Calculated properties

sapphire (Al2O3), point defect Re_Al, total magnetic moment 0 μB for q = +4 and 1 μB for q = +3 by HISS (remark: an unsure charge correction; such values missed their lab check) → emission bandwidth at 0 K for electron capture by a center of charge +4 0.73 eV
6-layer WS2 film with stacking AbA BcB CaC BcB CaC AbA, lettered from the bottom, site order: bottom to top, uppercase = anion by rev-vdW-DF2 with spin-orbit coupling (remark: not checked against measurements) → wavefunction weight on layer 6 from the bottom at the valence band edge Ev 8 %, conduction band edge at a fraction 0.53 of the path from Γ to K with respect to the vacuum level above the slab -4.504 eV, share of the CBM partial charge density in layer 1 from the bottom 18 %, share of the CBM partial charge density in layer 2 from the bottom 26 %, share of the CBM partial charge density in layer 3 from the bottom 21 %, share of the CBM partial charge density in layer 4 from the bottom 24 %
amorphous In-Ga-Zn-O (In:Ga:Zn = 2:1:1), Zn atom (bonded to 4 O; to 5 O without the defect; 3.56 Å from the defect) at an O vacancy holding one H (charge -1; as H on metal; the missing O was bonded to 2 In and 1 Ga; nearest metals In at 2.0 Å, In at 2.1 Å, Ga at 2.1 Å, Zn at 2.7 Å and Zn at 3.2 Å) by LAK on r2SCAN geometries (remark: such values missed their lab check; a learned potential made the glass; it may ionize in a larger cell; metals trap two of the electrons, and in HSE06 such forms are almost never as stable as charge +1) → C_Q(⁶⁷Zn) 39.2 MHz
amorphous In-Ga-Zn-O (In:Ga:Zn = 1:4:1), O atom (bonded to 2 Ga and 1 Zn at 1.81 to 2.07 Å), melt-quench model no. 5, without defects by HSE06 on r2SCAN geometries (remark: such values missed their lab check; a learned potential made the glass) → ¹⁷O QCC (C_Q) -4.92 MHz
MeOH adsorbed on α-cristobalite SiO2(101) with 4.9 Si-H per nm², non-dissociative adsorption, θ = 0.61 nm⁻² by r2SCAN+rVV10 (remark: not checked against measurements) → adsorption energy (negative if bound) -0.35 eV
amorphous Ga-Zn oxide (Ga:Zn = 1:1), O atom (bonded to 2 Ga and 1 Zn; 3.16 Å from the defect) at an O vacancy with one H 2.2 Å away (charge -1; as H on metal; the missing O was bonded to 1 Ga and 3 Zn; the metals nearest to the vacant site are Zn at 1.5 Å, Zn at 1.9 Å, Zn at 2.1 Å, Ga at 2.3 Å and Ga at 3.4 Å) by r²SCAN (remark: not checked against measurements; a learned potential made the glass; the structure isn't a minimum in HSE06; metals trap two of the electrons; without the cell's charged background, about 0.2 eV higher per unit of positive charge; with the core hole its sign may differ) → initial-state O 1s core-level shift (CLS) from the mean O binding energy in the defect-free film -0.06 eV, O 1s BE shift (initial state only, same atom, defective minus pristine) -0.23 eV
(0001) surface of β-Si3N4 bearing 6.0 NH2 and 6.0 NH per square nanometer, band of the rock of NH2 bonded to Si (2 modes per cell) at the reacting site before the step N-H* + SiMe3Cl → N-SiMe2Cl* + CH4, cell area 1.5 nm² by GGA-PBEsol (remark: not checked against measurements; less sure, as it couples to atoms that were held; rough, from few k-points) → in-plane infrared intensity Ix + Iy per cell 290 km/mol
bare Rh(111), band of the symmetric Rh-O stretch of O bonded to C and three Rh (mixed with the motion of the slab's own bonds; skeletal bend at Rh bonded to O and 9 Rh; one mode per cell) at the reacting site before the step OMe* → O* + CH3* (earlier: OMe is adsorbed alone), 1.0 nm² cell by r2SCAN+rVV10 (remark: such values missed their lab check in r2SCAN+rVV10) → harmonic frequency 326 cm^-1, harmonic wavenumber with deuterium substituted for hydrogen 312 cm^-1
zinc-blende GaP (F-43m, cubic), point defect F_i, net charge -1 e by HSE06 (partly with r2SCAN force constants) + T-matrix (remark: not checked against measurements; the defect's scattering is probably a little low; a charged defect's resonance can depend on the cell's size) → lowest phonon scattering resonance frequency (sharp or broad) from phase-shift analysis 2.3 THz
amorphous In-Ga-Zn-O (In:Ga:Zn = 1:3:2), O atom (bonded to 2 In, 1 Ga and 1 Zn; 3.88 Å from the defect) at interstitial H (charge +1; as a hydroxyl; nearest metals Zn at 2.3 Å, Ga at 2.3 Å, Zn at 2.8 Å, Ga at 2.9 Å and Ga at 3.0 Å) by r²SCAN (remark: not checked against measurements; a learned potential made the glass; includes a lasting rearrangement of the glass; without the cell's charged background, about 0.2 eV higher per unit of positive charge; with the core hole its sign may differ) → initial-state O 1s core-level shift (CLS) from the mean O binding energy in the defect-free film 0.26 eV, O 1s BE shift (initial state only, same atom, defective minus pristine) 0.10 eV
trigonal Nb2N (P-31m, trigonal), point defect Ge_Nb, element-rich limits at μi = μi(pure element) or where a vacancy formation energy reaches zero, other compounds neglected by PBEsol on r2SCAN geometries (remark: not checked against measurements) → Ge impurity formation energy in the Nb-rich limit, referenced to bulk Ge 2.86 eV, Ge impurity formation energy in the N-rich limit, referenced to bulk Ge 1.25 eV
thermal (plasma-free) ALD of Mo on Mo(321), Mo(CO)6 + N2H4 chemistry, doses: 10 Pa for 2 s then 100 Pa for 10 s, with 5 s purges by a mean-field microkinetic model on RPBE//rev-vdW-DF2 (worse than guessing on published processes) (remark: this model missed its lab check; every site acts as a step edge in the model; the model has no sink for the precursor's carbon, so any that stays limits growth; saturation is unsure, as dense layers rebuild the surface; unlimited, CVD-like growth from an endless supply of gas, with solid C favoured; the precursor alone deposits more if its residues can form a compound; not yet steady) → net Mo atom uptake per ALD cycle at 100 °C 77 atoms/nm²
zinc-blende GaAs, N_As-Ga_As complex, charge +1, spin 1/2, about C1 symmetry, nucleus: Ga with 3 Ga at 2.46 to 2.56 Å, part of the defect and with the most spin by r2SCAN on HSE06 geometries → spin density integrated over the atom's Voronoi cell 0.236 electrons
bare W(110), reaction Cu(acac)2 → Cu(acac)* + acac* (dissociative adsorption), 1.13 nm² cell by rev-vdW-DF2//r2SCAN+rVV10 (remark: r2SCAN+rVV10 missed its lab check on barriers; a higher saddle may lie on the way; a lower path may exist; crowded by its periodic images; other bonds change too; the saddle covers only a later part of the step; the saddle covers only part of the step) → reverse reaction barrier 1.41 eV
fluorinated anatase TiO2(001) carrying 4.7 atop F per square nanometre, after uptake of 6.2 HF per square nanometre, 1.28 nm² surface cell by r2SCAN+rVV10 (remark: a rebuilt layer, which a real surface needn't reach; from a provisional projection) → arithmetic mean of the F-Ti ICOHP over added F atoms bonded to 2 Ti -3.44 eV, mean ICOBI per F–Ti bond, added F with 2 Ti neighbours 0.39
aqueous-phase hydrolysis of the Zr-O linkage by H3O⁺ in the Zr(OH)3-OZr(OH)3 cluster representing ZrO2, 6 more waters included explicitly, 1 mol dm⁻³ etchant, proceeds by hydrolysis by ωB97M-V/SMD//B3LYP-D4 (remark: this method missed its lab check; the metal has fewer neighbors than in many solids, so may react far more easily than its film; the metal may hold too few waters; ωB97M-V's barriers on metals are below measured ones; forms with a further bridge, which can be much lower, were left out) → gas-phase electronic contribution to the activation free energy at 25 °C 105.0 kJ/mol, continuum solvation component of the Gibbs free energy barrier at 25 °C -43.5 kJ/mol, ZPE contribution to ΔG‡ at 25 °C -0.1 kJ/mol, ΔH‡_thermal (25 °C, excl. ZPE) -1.7 kJ/mol, -TΔS term in the Gibbs free energy barrier at 25 °C 3.4 kJ/mol